First-principles data

Cd2BeTe3 in P3m1
functional: rev-vdW-DF2
atomic volume: 30.9 Å3/atom

Ga2CuAsTe2 in I-4m2
functional: r2SCAN meta-GGA
lattice constant a: 4.162 Å
c-axis length: 17.83 Å
mass per unit volume: 5.733 g cm⁻³
mean distance to the closest neighbouring atom: 2.517 Å